Calculated properties

Compound, Space group, System, Theory, Remark, Result
ZrO2, Pca21, "+2% biaxial strain in the (100) plane, other dimensions held", rigid-ion Morse (force field), -, total energy per atom referenced to zero strain 17.90 meV per atom; mean in-plane stress (negative in compression) 12.02 GPa
Hg3In2S6, No. 156, uniaxial strain ε = +3% along [11-20], vdW-DF2, -, "total energy per atom referenced to zero strain 1.810 meV per atom; σ (uniaxial, tension positive) 0.666 GPa"
Ba2AgSb, No. 225, +3.38% shear deformation between [110] and [001], r2SCAN meta-GGA, -, total energy per atom referenced to zero strain 2.201 meV per atom; shear component of the stress tensor 0.565 GPa
cubic diamond (C), -, (111)-plane biaxial strain: -0.75%, AIREBO (force field), -, total energy per atom referenced to zero strain 2.855 meV per atom; mean in-plane stress (negative in compression) -11.07 GPa
cubic CsPbBr3, No. 221, +1.8% shear deformation between [110] and [001], PET-OMAD-S (machine-learned potential), -, total energy per atom referenced to zero strain 0.113 meV per atom; shear component of the stress tensor 0.052 GPa
SnGeTe2, No. 8, +1.2% shear deformation between [001] and [010], DFT-LDA, -, total energy per atom referenced to zero strain 0.500 meV per atom; shear component of the stress tensor 0.468 GPa
Sr2TiSnO6, No. 123, "under uniaxial strain of +1% in the [100] direction, other dimensions fixed", MACE-MPA-0 (machine-learned potential), -, "total energy per atom referenced to zero strain 1.119 meV per atom; σ (uniaxial, tension positive) 2.707 GPa"
Ti7NiSi8, No. 6, "ε_biax = -2.25% in the (001) plane, all other strains zero", PET-OMat-S (machine-learned potential), -, total energy per atom referenced to zero strain 16.41 meV per atom; mean in-plane stress (negative in compression) -8.429 GPa
In2GaAlO6, No. 187, (0001)-plane biaxial strain: -1.5%, DFT-LDA, -, total energy per atom referenced to zero strain 6.031 meV per atom; mean in-plane stress (negative in compression) -5.964 GPa
MgZn2O3, No. 156, (10-10)-plane biaxial strain: -3%, rigid-ion Morse (force field), -, total energy per atom referenced to zero strain 8.837 meV per atom; mean in-plane stress (negative in compression) -3.867 GPa
Sc4AlGaN6, P4/nmm, +1.5% biaxial strain in the (100) plane, PET-OMAD-S (machine-learned potential), -, total energy per atom referenced to zero strain 6.870 meV per atom; mean in-plane stress (negative in compression) 6.895 GPa
HfPdSi, Pnma, +1.5% shear strain between [001] and [010], PET-MAD-S 1.6 (machine-learned potential), -, total energy per atom referenced to zero strain 1.078 meV per atom; shear component of the stress tensor 1.429 GPa
MoRu3, No. 187, "under uniaxial strain of +3% in the [11-20] direction, other dimensions fixed", DFT (PBE), doubtful, total energy per atom referenced to zero strain 15.97 meV per atom
HgZnSTe, Pmm2, +0.8% biaxial strain in the (001) plane, DFT (PBE), -, total energy per atom referenced to zero strain 0.529 meV per atom; mean in-plane stress (negative in compression) 0.411 GPa
Ge2Sb2Te5, No. 8, uniaxial strain ε = -1.2% along [010], DFT (PBEsol), -, "total energy per atom referenced to zero strain 1.939 meV per atom; σ (uniaxial, tension positive) -1.726 GPa"
NaGdGa6, No. 123, (110)-plane biaxial strain: -4.5%, CHGNet 0.3.0 (machine-learned potential), -, total energy per atom referenced to zero strain 8.694 meV per atom; mean in-plane stress (negative in compression) -1.742 GPa
Si9Ge3N16, No. 1, "ε_biax = -1.5% in the (100) plane, all other strains zero", PET-OMat-S (machine-learned potential), -, total energy per atom referenced to zero strain 7.939 meV per atom; mean in-plane stress (negative in compression) -7.794 GPa
Ba3ZrSn2O9, No. 123, uniaxial strain ε = +1% along [001], DFT (PBEsol), -, "total energy per atom referenced to zero strain 1.018 meV per atom; σ (uniaxial, tension positive) 2.456 GPa"
WPt3, No. 139, (001)-plane biaxial strain: -0.75%, EAM (force field), -, total energy per atom referenced to zero strain 0.575 meV per atom; mean in-plane stress (negative in compression) -0.792 GPa
ZrTiS2Se2, Pm, "+2.4% biaxial strain in the (100) plane, other dimensions held", PBE+D3(BJ), -, total energy per atom referenced to zero strain 9.372 meV per atom; mean in-plane stress (negative in compression) 3.273 GPa
Al6P2As3Sb, Cm, "+1.6% uniaxial strain along [001], other dimensions held", PET-MAD-S 1.6 (machine-learned potential), -, "total energy per atom referenced to zero strain 2.704 meV per atom; σ (uniaxial, tension positive) 2.302 GPa"
B2 NiAl, No. 221, (001)-plane biaxial strain: -1.5%, EAM (force field), -, total energy per atom referenced to zero strain 1.871 meV per atom; mean in-plane stress (negative in compression) -1.752 GPa
CuNbO3, No. 167, (0001)-plane biaxial strain: +1%, SevenNet-l3i5+D3(BJ) (machine-learned potential), -, total energy per atom referenced to zero strain 1.905 meV per atom; mean in-plane stress (negative in compression) 2.688 GPa
AlInO3, No. 161, "under uniaxial strain of -4.5% in the [11-20] direction, other dimensions fixed", DFT-LDA, -, "total energy per atom referenced to zero strain 26.75 meV per atom; σ (uniaxial, tension positive) -19.85 GPa"
Ni2CuSn, No. 40, (001)-plane biaxial strain: +1.2%, PET-MAD-S 1.6 (machine-learned potential), -, total energy per atom referenced to zero strain 3.023 meV per atom; mean in-plane stress (negative in compression) 3.106 GPa
In3P2As, No. 44, uniaxial strain ε = +1.5% along [100], PET-OMat-S (machine-learned potential), -, "total energy per atom referenced to zero strain 1.425 meV per atom; σ (uniaxial, tension positive) 1.121 GPa"
L12 La3In, Pm-3m, -2% biaxial strain in the (110) plane, MACE-MPA-0 (machine-learned potential), -, total energy per atom referenced to zero strain 6.514 meV per atom; mean in-plane stress (negative in compression) -1.637 GPa
HfZr3O8, No. 121, (001)-plane biaxial strain: +0.75%, DFT (PBE), -, total energy per atom referenced to zero strain 2.006 meV per atom; mean in-plane stress (negative in compression) 3.934 GPa
KLiAu2S2, No. 38, (001)-plane biaxial strain: -0.8%, r2SCAN+D3(BJ)-ATM, -, total energy per atom referenced to zero strain 0.352 meV per atom; mean in-plane stress (negative in compression) -0.311 GPa
MgCdGa4O8, No. 216, (001)-plane biaxial strain: +1%, SevenNet-0+D3(BJ) (machine-learned potential), -, total energy per atom referenced to zero strain 1.001 meV per atom; mean in-plane stress (negative in compression) 1.409 GPa
Co7Cu, C2/m, -0.5% uniaxial strain along [001], MACE-MPA-0 (machine-learned potential), -, "total energy per atom referenced to zero strain 0.132 meV per atom; σ (uniaxial, tension positive) -0.756 GPa"
CaCdZn2O4, Amm2, "+3% biaxial strain in the (010) plane, other dimensions held", PET-OMat-S+D3(BJ) (machine-learned potential), -, total energy per atom referenced to zero strain 19.93 meV per atom; mean in-plane stress (negative in compression) 6.630 GPa